Computed values

When MoPtS3Se in #6 is calculated with r2SCAN+D3(BJ), the avg. NN distance at the Pt site (6 neighbors) is 2.524 Å.

We ran PBEsol on PtGe4Se2Te3 in Cm and found that its avg. NN distance at the Pt site (6 neighbors) is 2.737 Å.